crystal & system & method & remark & result \\
\hline
gaseous TiMeF & name: fluoro(methyl)titanium & CCSD(T)//ωB97X-D3(BJ) & not checked against measurements & ionization energy without geometry relaxation 7.45 eV; adiabatic IE 7.25 eV \\
gaseous ZnCl(acac) & name: (acetylacetonato)chlorozinc & ωB97M-V//ωB97X-D3(BJ) & not checked against measurements & ionization energy without geometry relaxation 9.22 eV; adiabatic IE 8.75 eV; vertical electron affinity (VEA) 0.19 eV; adiabatic electron affinity 0.57 eV; vertical detachment energy (VDE) of the anion 0.88 eV \\
gaseous CS2 & name: carbon disulfide & r2SCAN-D4//ωB97X-D3(BJ) & this method's mean absolute error is over its lab check's limit & ionization energy without geometry relaxation 10.05 eV \\
gaseous Al(OAc) & name: (acetato)aluminium & ωB97M-V//ωB97X-D3(BJ) & not checked against measurements & ionization energy without geometry relaxation 8.29 eV; adiabatic IE 7.99 eV \\